Formula & Case & Method & Remark & Relative electronic energy of the quartet state (doublet = 0) [eV] \\
\hline
gaseous IrBr3⁻ & doublet, anion of: iridium tribromide & ωB97M-V//ωB97X-D3(BJ) & a ground state's spin is unsure & 0.06 \\
gaseous Rh(NH2)⁻ & doublet, anion of: amidorhodium & r²SCAN-D4//ωB97X-D3(BJ) & - & 0.21 \\
gaseous NiF(acac)⁺ & doublet, cation of: (acetylacetonato)fluoronickel & ωB97M-V//ωB97X-D3(BJ) & a ground state's spin is unsure; spin-contaminated & 0.02 \\
gaseous RuOI2⁻ & doublet, anion of: diiodooxoruthenium & ωB97M-V//ωB97X-D3(BJ) & - & 0.31 \\
gaseous MoCl2(CO)3⁺ & doublet, cation of: tricarbonyldichloromolybdenum & r²SCAN-D4//ωB97X-D3(BJ) & - & 0.44 \\
gaseous Ru(CO)(CNMe)⁺ & doublet, cation of: carbonyl(methyl isocyanide)ruthenium & ωB97M-V//ωB97X-D3(BJ) & - & 0.22 \\
gaseous Mo(cod)(CO)2⁻ & doublet, anion of: dicarbonyl(1,5-cyclooctadiene)molybdenum & PBE0-D3(BJ)//ωB97X-D3(BJ) & - & 0.36 \\
gaseous Ru(OMe)2⁺ & doublet, cation of: dimethoxoruthenium & PBE0-D3(BJ)//ωB97X-D3(BJ) & a ground state's spin is unsure & 0.04 \\
gaseous Mo(NtBu)F2⁻ & doublet, anion of: (tert-butylimido)difluoromolybdenum & ωB97M-V//ωB97X-D3(BJ) & - & 0.37 \\
gaseous TaCl(OEt) & name: chloro(ethoxo)tantalum & B2GP-PLYP-D3(BJ)//ωB97X-D3(BJ) & a ground state's spin is unsure & 0.01 \\
gaseous MoCp(CO)(NO)⁺ & doublet, cation of: carbonyl(cyclopentadienyl)(nitrosyl)molybdenum & r²SCAN-D4//ωB97X-D3(BJ) & - & 0.62 \\
gaseous CoH(chd)⁺ & doublet, rearranged, cation of: (1,3-cyclohexadiene)hydridocobalt & r²SCAN-D4//ωB97X-D3(BJ) & - & 0.37 \\